DFT results

interstitial-type Ga defect near the boundary of non-crystalline HfO2 on non-crystalline In3GaZn2O8, 2.6 Å into the amorphous In3GaZn2O8 from interface 2, bonded to 4 O at charge +3 by TASK (remark: one site in one model; shallow levels aren't counted; includes a wider rearrangement of the stack) → stable charge across the gap of amorphous In3GaZn2O8 3 e
Ga on Al's site near the interface of amorphous Al2O3 on amorphous In3GaZn2O8, 2.3 Å into the amorphous Al2O3 from interface 2, at a site bonded to 4 O by HISS (remark: one site in one model; shallow levels aren't counted) → stable charge across the gap of amorphous In3GaZn2O8 0.00 e